- porous organosilicate glass (SiCOH) with a CH3:Si ratio of 2:3 (Si27C18O45H54 model), reaction Si-O + H2 → Si-H + H-O of one molecule with one Si-O bond, one site selected for a low-lying transition state and product, d(Si–O) = 1.64 Å, ∠Si–O–Si = 128°, attacked Si with 3 O and 1 C neighbors, leaving O with 2 Si: PBE0-D3(BJ) on r2SCAN+rVV10 geometries (remark: not checked against measurements; the glass is a bond-switching model) energy of the molecule beside the bond before it reacts (relative to the free gas and the empty glass) 0.06 eV
- amorphous hydrogenated silicon carbonitride (a-SiCN:H) containing 39 at.% hydrogen (Si36N22C28H54 model), reaction Si-CH3 + HBr → Si-Br + CH4 of one molecule with one Si-CH3 bond, single typical site: bond length 1.87 Å, Si under attack with 1 H and 3 C neighbors, departing C with 3 H and 1 Si neighbors at 105°, 113° and 114° to the bond: r2SCAN on r2SCAN+rVV10 geometries (remark: not checked against measurements; the glass is a bond-switching model) energy of the molecule beside the bond before it reacts (relative to the free gas and the empty glass) 0.16 eV
- SiO2 glass with six Si atoms per OH group (represented by Si36O75H6), reaction Si-OH + HF → Si-F + H2O of one molecule with one Si-OH bond, reaction at Si in 4-fold O coordination, cleaving a representative 1.61 Å bond to O that links 1 H and 1 Si at an angle of 127°: PBE0-D3(BJ) on r2SCAN+rVV10 geometries (remark: not checked against measurements; the glass is a bond-switching model) energy of the molecule beside the bond before it reacts (relative to the free gas and the empty glass) -0.45 eV
- borophosphosilicate glass (BPSG) with 3 B and 2 P atoms per 14 Si atoms (Si28B6P4O75 cell), reaction P=O + H2O → P(OH)-OH of one molecule with one P=O bond, one reacting P=O bond (1.46 Å, chosen for a low TS), attacked P center bonded to 4 O in all, the bond's O to 1 P: rev-vdW-DF2 on r2SCAN+rVV10 geometries (remark: not checked against measurements; the glass is a bond-switching model) energy of the molecule beside the bond before it reacts (relative to the free gas and the empty glass) 0.00 eV
- amorphous SiBCN with 8% H (modelled as Si28B24N54C8H10), reaction B-C + H2O → B-OH + H-C of one molecule with one B-C bond, at one 1.61 Å bond picked as typical, with the attacked B bonded to 2 N and 1 C, and the leaving C to 1 B and 3 Si at angles of 102°, 110° and 132° to the bond: r2SCAN on r2SCAN+rVV10 geometries (remark: not checked against measurements; the glass is a bond-switching model; this glass's gap and easiest reactions may be those of defects) energy of the molecule beside the bond before it reacts (relative to the free gas and the empty glass) -0.48 eV
- CH2-bridged OSG (SiCOH) with CH2 at 25% of the bridging sites (modeled as Si32C16O48H32), reaction Si-O + HCl → Si-Cl + H-O of one molecule with one Si-O bond, scission of a representative 1.62 Å bond, with 3 O and 1 C around the attacked silicon and 2 Si subtending 142° at the leaving oxygen: r2SCAN on r2SCAN+rVV10 geometries (remark: not checked against measurements; the glass is a bond-switching model) energy of the molecule beside the bond before it reacts (relative to the free gas and the empty glass) -0.01 eV
- non-crystalline SiO2 of normal mass density from a bond-switching simulation, reaction Si-O + H2O → Si-OH + H-O of one molecule with one Si-O bond, for one representative 1.62 Å Si–O bond, attacked Si coordinated by 4 O, leaving O by 2 Si, Si–O–Si angle 157°: rev-vdW-DF2 on r2SCAN+rVV10 geometries (remark: not checked against measurements; the glass is a bond-switching model) energy of the molecule beside the bond before it reacts (relative to the free gas and the empty glass) -0.28 eV
- non-crystalline HfSiO4, reaction Hf-O + H2 → Hf-H + H-O of one molecule with one Hf-O bond, at one representative 2.07 Å Hf–O bond, attacked Hf coordinated by 6 O, leaving O by 1 Si and 2 Hf at 100° and 141° to that bond: rev-vdW-DF2 on r2SCAN+rVV10 geometries (remark: not checked against measurements; a learned potential made the glass; the search is unsure in glasses with a metal) energy of the molecule beside the bond before it reacts (relative to the free gas and the empty glass) 0.24 eV